Calculated properties

formula & symmetry & system & functional & remark & top optical phonon [cm-1] \\
\hline
NaSr$_{2}$InI$_{2}$Br$_{4}$ & P1 & at 0.5 GPa & DFT (PBEsol) & without LO-TO splitting & 154 \\
PNO & Cc & - & DFT (LDA) & without LO-TO splitting & 1257 \\
rubidium technetium fluoride RbTcF$_{6}$ & Fm-3m & +3% biaxial strain in the (110) plane, other dimensions held & DFT (PBEsol) & without LO-TO splitting & 651 \\
MgPt$_{5}$ intermetallic & Cmmm & +0.75% uniaxial strain along [100] & PET-OMAD-S (machine-learned potential) & without LO-TO splitting & 293 \\
Zr$_{6}$Ta$_{3}$Ir$_{2}$Rh intermetallic & Cmmm & +0.75% biaxial strain in the (100) plane & PET-OMAD-S (machine-learned potential) & without LO-TO splitting & 206 \\
ordered Mg$_{0.75}$Hg$_{0.25}$S & P-43m & - & DFT (r2SCAN) & without LO-TO splitting & 348 \\
scandium zinc germanide ScZn$_{2}$Ge & P4/mmm & - & PET-MAD-S 1.6 (machine-learned potential) & without LO-TO splitting & 276 \\
YRuRhAs2 & I-4m2 & - & DFT (PBEsol) & without LO-TO splitting & 290 \\
PtNiGeSi & Pmm2 & - & SOGGA & without LO-TO splitting & 394 \\
Ba$_{2}$Ag$_{2}$S$_{2}$Se & C2/m & - & hybrid DFT (HSE06) & without LO-TO splitting & 234 \\
NiSn intermetallic & P6$_{3}$/mmc & - & DFT (PBEsol) & without LO-TO splitting & 262 \\
barium indium oxide Ba$_{3}$InO & Pm-3m & - & hybrid DFT (HSE06) & without LO-TO splitting & 150 \\
VP4 & C2/c & -2.4% biaxial strain in the (100) plane & hybrid DFT (HSE06) & without LO-TO splitting & 535 \\
BeMg3Te4 & Cm & -1% uniaxial strain along [010] & DFT (PBEsol) & without LO-TO splitting & 438 \\
Nb$_{3}$Ru intermetallic & Fm-3m & - & DFT (r2SCAN) & without LO-TO splitting & 232 \\
In3GaPSb3 & Pm & - & DFT (LDA) & without LO-TO splitting & 292 \\
RbTaSCl4 & C2 & - & rVV10 & without LO-TO splitting & 471 \\
V$_{2}$MoFe intermetallic & Fm-3m & - & DFT (LDA) & without LO-TO splitting & 273 \\
TaF$_{4}$ (tantalum(IV) fluoride) & I4/mmm & -2% biaxial strain in the (001) plane & HSE06+D3(BJ) & without LO-TO splitting & 664 \\
ZnAgGaSe2S & P1 & - & PET-OMat-S (machine-learned potential) & without LO-TO splitting & 344 \\
MgV2Te4 & C2/m & - & DFT (r2SCAN) & without LO-TO splitting & 259 \\
calcium gallium phosphide Ca$_{3}$Ga$_{2}$P$_{4}$ & C2/c & - & DFT (PBEsol) & without LO-TO splitting & 374 \\
Li$_{3}$NbO$_{4}$ (trilithium niobate) & Imm2 & - & DFT (r2SCAN) & without LO-TO splitting & 887 \\
ordered CaCd$_{0.5}$Zn$_{1.5}$Se$_{3}$ & P3m1 & - & PET-OMat-S (machine-learned potential) & without LO-TO splitting & 268 \\